| formula | space group | system | experiment | theory | remark | result |
|---|---|---|---|---|---|---|
| WMoO6 | P4mm | - | - | r2SCAN | - | relative energy vs. the P4/nmm ordering with 100% heteroatomic pairs -1.769 meV atom⁻¹ |
| HfSi$_{4}$Ti$_{2}$Zr | No. 47 | at 5 GPa | - | PET-OMat-S (machine-learned potential) | - | volume per atom 15.7 Å^3/atom |
| RhCo3 | Cmmm | +1.6% biaxial strain in the (010) plane, other dimensions held | - | PBE | doubtful | strain-induced change in total energy 8.090 meV atom⁻¹ |
| Nb2S5 | Pmmn | - | - | LDA | - | enthalpy of formation -0.73 eV per atom |
| rock-salt ZrC | Fm-3m | - | bulk modulus 220 GPa (single crystal, 298 K) | PBEsol | - | compression modulus 237 GPa |
| Nb$_{2}$Se$_{8}$TiV | No. 12 | -0.75% isotropic strain within the (001) plane | - | PBEsol | - | maximum first-shell bond length around selenium 2.572 Å; perpendicular strain ε$_{⊥}$ along the (001) normal 0.385 % |
| Ag3AuCu2Sn2 | Amm2 | at 5 GPa | - | PBE | - | volume per atom 17.1 Å^3/atom |
| Ga$_{3}$LaPd | No. 119 | - | - | PET-MAD-S 1.6 (machine-learned potential) | - | volume per atom 19.4 Å^3/atom |